crystal & space group & system & functional & remark & result \\
\hline
zinc-blende GaP & F-43m & vacancy of Ga next to a vacancy of P, charge -3, spin 1/2, about Cs symmetry, nucleus: Ga with 4 P at 2.35 to 2.37 Å, 3.98 Å from the atom with the most spin & PBEsol on HSE06 geometries & - & net spin on the atom (in its Voronoi cell) 0.025 electrons \\
Te⁺ + SH⁻ ion-pair channel in electron collisions with gas-phase Te(SH) & - & - & r²SCAN-D4//ωB97X-D3(BJ) & not checked against measurements & thermochemical threshold energy at 0 K 9.18 eV \\
3C-SiC & F-43m & interstitial Zn, charge +2 & HSE06 (partly with r²SCAN force constants) + T-matrix & not checked against measurements; the defect's scattering is probably a little low; a weak resonance can come from the cell's size & resonant phonon-scattering frequency 5.3 THz \\
bare m-HfO$_{2}$($\bar{1}$11) surface & - & one impact of a neutral 15 eV Ar atom, incident along the normal, aimed at a point 0.1 Å from the highest atom, which is O, on a line that passes 0.10 Å from O at the top and 1.82 Å from Hf 0.9 Å below the top, slab at 0 K, depths below the host's highest atom, negative above it & r²SCAN molecular dynamics & one trajectory, not a mean & kinetic energy of the slab (at 1.3 fs) 0.00 eV; kinetic energy of the slab (at 8.9 fs) 0.00 eV; kinetic energy of the slab (at 16.7 fs) 0.10 eV; kinetic energy of the slab (at 25.8 fs) 2.71 eV; kinetic energy of the slab (at 28.1 fs) 3.64 eV; kinetic energy of the slab (at 66.8 fs) 7.02 eV \\